{"formula": "cubic In3S4", "sg": "#227", "case": "uniaxially strained by +0.5% along [001]", "xc": "DFT-PBEsol", "computed band gap [eV]": 0.00}
{"formula": "Cs2AgAuCl6", "sg": "I4/mmm", "case": "+2.4% uniaxial strain along [001], other dimensions held", "xc": "DFT-PBEsol", "conduction-band effective mass [m_0]": 0.30}